Computed values

crystal & system & method & remark & result \\
\hline
amorphous HfO$_2$ with 6.7 OH/nm² & reaction HfI4 → HfI3* + I*, 1.19 nm² cell & ωB97M-V//r2SCAN+rVV10 & r2SCAN+rVV10 missed its lab check on barriers; one patch of a glass that a learned potential made & activation barrier (from the adsorbed state) 0.75 eV; transition-state energy (relative to the separated reactants) -2.49 eV \\
gaseous La(iPr-fmd)2⁻ & singlet, anion of: bis(N,N'-diisopropylformamidinato)lanthanum & ωB97X-D3(BJ) & - & shortest La-N distance (center to ligand) 2.555 Å; longest La-N distance (center to ligand) 2.562 Å; smallest N-La-N angle 54 degrees; largest N-La-N angle 157 degrees \\
the reaction 2 AlH3(N(CH3)3)(g) + MoO2F2(g) → Mo(s) + 2 AlF(g) + 4/3 N(CH3)3(g) + 2 CO(g) + 6 H2(g) + 1/3 N2(g) & - & ωB97M(2) with measured sublimation enthalpies & the same calculation in ωB97M-V missed its lab check & reaction enthalpy at 298 K 3.04 eV \\
amorphous InGaZnO4 with 6.9 OH per nm² & C atom (bonded to 2 H, C and Ga; one of 3 alike) of intact adsorbed GaEt3, coverage 0.86 per nm² & HSE06 ΔSCF on r2SCAN+rVV10 geometries & its lab check passed, but had no case like this; one small patch, and a learned potential made the glass; the surface is metastable, as it has a lower form & core-level C 1s binding energy (from the vacuum level of the adsorbate-free surface, calibrated to one measured line) 288.22 eV \\